compound, system, functional, remark, electron transfer from the lower layer to the upper [×10¹² cm⁻²]
rhombohedral-stacked MoS2 bilayer in the AbA BcB configuration, "compressive normal stress of 2 GPa across the layers, letters run bottom to top, capital letters denote anions", r2SCAN+rVV10, not checked against measurements, 2.81